We ran BEEF-vdW on Ni2Se3S (#12) (ordered C2/m structure with 29% unlike-atom pairs) and found that its density of states within about 0.4 eV of the Fermi level is 0.488 states/eV per atom.
We ran GGA-PBEsol on Ti2TaMoGe2 (#26) and found that its density of states within about 0.4 eV of the Fermi level is 0.398 states/eV per atom.
We ran r2SCAN-L on Rb2MnFeC6N6 (Fm-3m) (+0.5% uniaxial strain along [111]) and found that its density of states within about 0.4 eV of the Fermi level is 0.257 states/eV per atom, its spin polarisation near the Fermi level is -99.05 % and its largest spin moment on one atom is 0.936 μB.
When HfTi2N3 (#12) (under biaxial strain of +1% in the (010) plane, other dimensions fixed) is calculated with r²SCAN, the density of states within about 0.4 eV of the Fermi level is 0.392 states/eV per atom, the energy relative to the unstrained cell is 3.978 meV/atom and the mean in-plane stress, positive in tension is 6.363 GPa.
We ran r²SCAN on TiPdGe (Pnma) (+1% uniaxial strain along [001]) (remark: doubtful: the average over energy may be far from the value at the Fermi level itself, and can even change the other way) and found that its density of states within about 0.4 eV of the Fermi level is 0.423 states/eV per atom.
When paramontroseite VO2 (+2% [001] uniaxial strain, lateral dimensions fixed) is calculated with r²SCAN, the density of states within about 0.4 eV of the Fermi level is 0.426 states/eV per atom, the spin polarisation near the Fermi level is 99.95 %, the largest spin moment on one atom is 0.855 μB, the energy relative to the unstrained cell is 1.585 meV/atom and the uniaxial stress, positive in tension is 2.323 GPa.
When Mn5Pt (Cmmm) is calculated with r²SCAN, the density of states within about 0.4 eV of the Fermi level is 0.670 states/eV per atom, the shear modulus (Hill average) is 64.27 GPa, the Young's modulus (Hill average) is 157.8 GPa, the largest spin moment on one atom is 4.038 μB, the Poisson's ratio (Hill average) is 0.227 and the longitudinal speed of sound in a polycrystal is 4.518 km/s.
When Ti2Co4CuRh (P4/mmm) (at 7.5 GPa) is calculated with r²SCAN (remark: doubtful), the density of states within about 0.4 eV of the Fermi level is 0.493 states/eV per atom, the spin polarisation near the Fermi level is -75.28 % and the largest spin moment on one atom is 1.765 μB.